Computed values

When S as a dilute alloying solute in L12 scandium trialuminide is calculated with r²SCAN (remark: it replaces Al), the E<sub>sol</sub> at the solubility limit is 3.11 eV and the volume change ΔV is 1.2 Å³ per solute atom. We ran r²SCAN on a dilute As solute in YNi2Ge2 (space group I4/mmm) (remark: it replaces Ge) and found that its E<sub>sol</sub> at the solubility limit is 0.44 eV and its volume change ΔV is -0.7 Å³ per solute atom. We ran r²SCAN on a dilute Al solute in YCu2 (space group Imma) (remark: it replaces Cu) and found that its E<sub>sol</sub> at the solubility limit is 0.30 eV and its volume change ΔV is 4.3 Å³ per solute atom. We ran r²SCAN on Si as a dilute alloying solute in La<sub>6</sub>Pd<sub>13</sub>Zn<sub>4</sub> (space group Im-3m) (remark: it replaces Zn) and found that its E<sub>sol</sub> at the solubility limit is 0.39 eV and its volume change ΔV is -2.6 Å³ per solute atom. When a dilute Zn solute in SnGe7 (space group P-43m) is calculated with r²SCAN (remark: it replaces Sn), the E<sub>sol</sub> at the solubility limit is 0.71 eV and the volume change ΔV is -12.3 Å³ per solute atom. When Sn as a dilute alloying solute in L12 MnNi<sub>3</sub> is calculated with r²SCAN (remark: it replaces Mn), the E<sub>sol</sub> at the solubility limit is 0.21 eV and the volume change ΔV is 5.8 Å³ per solute atom. We ran r²SCAN on Co as a dilute alloying solute in CrNb<sub>4</sub>S<sub>8</sub> (space group P6<sub>3</sub>/mmc) (remark: it replaces Cr) and found that its E<sub>sol</sub> at the solubility limit is 0.07 eV, its volume change ΔV is 0.5 Å³ per solute atom and its magnetic moment of the solute atom is 2.1 Bohr magnetons. When Bi as a dilute alloying solute in B2 nickel monoaluminide (space group Pm-3m) is calculated with r²SCAN (remark: it replaces Al), the E<sub>sol</sub> at the solubility limit is 2.62 eV and the volume change ΔV is 12.7 Å³ per solute atom.